Pm-3m ScF3(110) on Pnma P2O5(100) by r2SCAN+rVV10 → work of separation 0.537 J/m², shortest interfacial contact distance 2.21 angstrom, interface dipole barrier 1.40 eV
Fm3̄m LiCl (100)/P4₂/mbc PdSe (001) interface by r2SCAN+rVV10 → work of separation 0.431 J/m², shortest interfacial contact distance 2.47 angstrom, interface dipole barrier -0.934 eV
Fm3̄m Ir (111)/Pm3̄m PdCu₃ (111) interface by r2SCAN+rVV10 → work of separation 4.23 J/m², shortest interfacial contact distance 2.63 angstrom, CPD 0.712 eV
Pm3̄m LaB₆ (111)/Fm3̄m CaF₂ (111) interface by r2SCAN+rVV10 → shortest interfacial contact distance 2.45 angstrom, interface dipole barrier 0.974 eV
Pm3̄m SrTiO₃ (100)/F4̄3m AlP (100) interface, lattice match 2 by r2SCAN+rVV10 → work of separation 1.99 J/m², shortest interfacial contact distance 1.84 angstrom, interface dipole barrier -1.28 eV
P4₂/mnm ZnF₂ (100)/Fm3̄m CaO (100) interface by r2SCAN+rVV10 → work of separation 0.363 J/m², shortest interfacial contact distance 2.47 angstrom, interface dipole barrier 0.786 eV
Im3̄m Na (100) deposited on Pm3̄m BaZrO₃ (100) by r2SCAN+rVV10 with HSE06 band edges (remark: this method failed a lab check: a barrier's change between two metals on one substrate) → n-type Schottky barrier height 0.153 eV, p-type Schottky barrier height 4.53 eV
PdGe on top of InAs (110) by r2SCAN with HSE06 band edges (remark: this method failed a lab check: a barrier's change between two contacts on one III–V crystal; this method failed a lab check: a barrier's change between two nitrides or other such compounds on Si or Ge) → n-type Schottky barrier height -0.414 eV, p-type Schottky barrier height 0.663 eV
δ-TaN (Fm-3m), (110) surface by r²SCAN (remark: perhaps lowered by a distortion) → surface formation energy 1.62 J/m²
Fm3̄m LaSb (100)/Im3̄m Nb (100) interface by r2SCAN+rVV10 → work of separation 2.45 J/m², shortest interfacial contact distance 3.01 angstrom, CPD 0.284 eV
Pm3̄m BaZrO₃ (100)/Fm3̄m MgO (100) interface by r2SCAN+rVV10 → work of separation 2.07 J/m², shortest interfacial contact distance 2.18 angstrom, interface dipole barrier -0.138 eV
Fm3̄m InTe (111) deposited on Fm3̄m CdF₂ (111) by r2SCAN+rVV10 with HSE06 band edges (remark: this method failed a lab check: a barrier's change between two metals on one substrate) → n-type Schottky barrier height 0.0915 eV, p-type Schottky barrier height 5.13 eV
F4̄3m InP (110)/Pm3̄m SrZrO₃ (110) interface by r2SCAN+rVV10 → work of separation 1.33 J/m², shortest interfacial contact distance 2.13 angstrom, interface dipole barrier 1.35 eV
Fm3̄m YB₁₂ (100) deposited on 4H SiC (112̄0) by r2SCAN+rVV10 with HSE06 band edges (remark: this method failed a lab check: a barrier's change between two metals on one substrate) → n-type Schottky barrier height 1.66 eV, p-type Schottky barrier height 1.48 eV
Ni₃Si (Pm3̄m, #221) by r²SCAN → E_f -0.44 eV/atom; vs experiment: formation enthalpy -35.5 kcal/mol (β', cubic)
amorphous Hf2La2O7 on 4H-SiC by r²SCAN (remark: a learned potential made the glass) → volumetric mass density of the gate dielectric 7.39 g/cc, ε_inf (insulator) 4.08
Fm3̄m LiF (100) deposited on Cmcm AgCuS (110), lattice match 2 by r2SCAN+rVV10 with HSE06 band edges → valence band step from AgCuS to LiF -5.95 eV, conduction band step from AgCuS to LiF 4.77 eV
In₀.₈₇₅Ga₀.₁₂₅As/AlAs₀.₅Sb₀.₅ heterostructure, strained to GaSb (001) by HSE06+SOC → conduction band step from In₀.₈₇₅Ga₀.₁₂₅As to AlAs₀.₅Sb₀.₅ 1.07 eV, valence band step from AlAs₀.₅Sb₀.₅ to In₀.₈₇₅Ga₀.₁₂₅As 0.0340 eV, computed energy gap of In₀.₈₇₅Ga₀.₁₂₅As 0.218 eV, computed energy gap of AlAs₀.₅Sb₀.₅ 1.32 eV
P6₃mc AlN (112̄0) deposited on Cmc2₁ Si₂N₂O (100), lattice match 3 by r2SCAN+rVV10 with HSE06 band edges → valence band step from Si₂N₂O to AlN 0.679 eV, conduction band step from Si₂N₂O to AlN -0.328 eV
P6₃/mmc Ta₂GaC (0001)/I4₁/a CaZnF₄ (101) interface by r2SCAN+rVV10 (remark: this method failed a lab check: work of separation) → work of separation 1.86 J/m²
Fm-3m CdF2(111) on Cmcm InVO4(010) by r2SCAN+rVV10 → work of separation 1.35 J/m², shortest interfacial contact distance 2.04 angstrom, interface dipole barrier -1.88 eV
Cd₉O₂S₇ (P2₁, #4) by HSE → HSE06 Fermi surface complexity factor for electrons 1, HSE06 electron effective mass along the lightest direction 0.17 m₀, HSE06 conduction-band effective mass in the heavy-mass direction 0.18 m₀, HSE06 minimum direct CB1–CB2 splitting near the CBM 1.66 eV, assured HSE06 conduction-band complexity factor 1, assured HSE06 electron DOS effective mass 0.17 m₀
R3̄m Sb (0001)/P6₃mc BeO (101̄0) interface by r2SCAN+rVV10 → shortest interfacial contact distance 3.13 angstrom, interface dipole barrier -0.0172 eV
Pm3̄m LaAlO₃ (110)/Fm3̄m PbSe (110) interface by r2SCAN+rVV10 → work of separation 0.580 J/m², shortest interfacial contact distance 2.44 angstrom, interface dipole barrier 0.210 eV
R3̄m Bi₃Se₄ (0001)/Fm3̄m PbF₂ (111) interface by r2SCAN+rVV10 → shortest interfacial contact distance 3.37 angstrom, interface dipole barrier 0.0219 eV
Fm-3m SrS(100) on F-43m CdS(100), fit 2 by r2SCAN+rVV10 → work of separation 0.783 J/m², shortest interfacial contact distance 2.61 angstrom, interface dipole barrier -1.32 eV
Im3̄m Mo (110)/C2/c ZnSiO₃ (110) interface by r2SCAN+rVV10 (remark: this method failed a lab check: work of separation) → work of separation 1.95 J/m²
Fd3̄m CoCr₂O₄ (100)/P6₃mc InN (112̄0) interface by r2SCAN+rVV10 → work of separation 2.47 J/m², shortest interfacial contact distance 1.91 angstrom, interface dipole barrier 1.16 eV
interface between Ir (001) and CaWO₄ (001) by r2SCAN+rVV10 → film–substrate separation 1.87 angstrom
In₀.₄₃₇₅Ga₀.₅₆₂₅As/Al₀.₅Ga₀.₅As₀.₇₅Sb₀.₂₅ heterostructure, strained to Al₀.₅Ga₀.₅As₀.₇₅Sb₀.₂₅ (001) by HSE06+SOC → conduction band step from In₀.₄₃₇₅Ga₀.₅₆₂₅As to Al₀.₅Ga₀.₅As₀.₇₅Sb₀.₂₅ 0.806 eV, valence band step from Al₀.₅Ga₀.₅As₀.₇₅Sb₀.₂₅ to In₀.₄₃₇₅Ga₀.₅₆₂₅As 0.0333 eV, computed energy gap of In₀.₄₃₇₅Ga₀.₅₆₂₅As 0.740 eV, computed energy gap of Al₀.₅Ga₀.₅As₀.₇₅Sb₀.₂₅ 1.58 eV
TiNi₅Al₂ (Cmmm, #65) by r²SCAN → rigidity modulus 62 GPa, E-modulus 168 GPa
Pm3̄m PrCd (100)/Fm3̄m CaO (100) interface by r2SCAN+rVV10 → shortest interfacial contact distance 2.71 angstrom, interface dipole barrier 2.16 eV